DFT results

According to LDA, TiC/AlN (11 ML)/GaN at +0% strain with In in plane 3 of the channel (remark: planes in order from the GaN) has a sheet carrier concentration of 18.3 10¹²/cm², an average potential barrier height of 2.25 eV, a smallest buckling amplitude among the nitride planes of 0.55 Å, a 2DEG depth z_2DEG of 5.49 Å and a subband energy separation of 0.961 eV.